| formula | case | method | remark | log10 of the equilibrium fractional coverage by the intact molecule at 250 °C, ignoring reactions |
|---|---|---|---|---|
| amorphous Si3N4, surface groups: 4.3 NH2/nm² + 4.3 NH/nm² | Mo(CO)6 adsorbed on a full inhibitor layer of 1,2,4-triazole (bound by triazole + NH2* → C2H2N3* + NH3; 3.4 per nm²), 1.16 nm² supercell, gas pressure 10 Pa | transition-state theory on r2SCAN+rVV10 | not checked against measurements; one patch of a glass that a learned potential made; the slab has a lower form; with estimated vibrations | -7.0 |